## 180° DW on (100) in tetragonal Pb$_{0.833}$Ca$_{0.167}$TiO$_{3}$, single random configuration of 180 sites
HSE06 on r2SCAN+rVV10 geometries results
remark: not checked against measurements; may not be converged with the cell's length
mean ΔE$_{DW}$,mig (flat wall, single step): 206 mJ/m²

## the 180° domain wall on (100) in tetragonal PbTi0.667Zr0.333O3, one random arrangement of 180 sites
LDA on r2SCAN+rVV10 geometries results
remark: not checked against measurements; the walls aren't all flat; the path didn't fully converge; may not be converged with the cell's length
mean ΔE$_{DW}$,mig (flat wall, single step): 57 mJ/m²